First-principles data

At the HSE level, C₁₂H₁₄Br₂N₂PdS (space group P-1) shows a calculated direct band gap of 3.66 eV and a calculated Eg (with SOC) of 3.60 eV.
At the HSE level, PON (space group P3₂) shows a calculated direct band gap of 7.42 eV and a calculated Eg (with SOC) of 7.16 eV.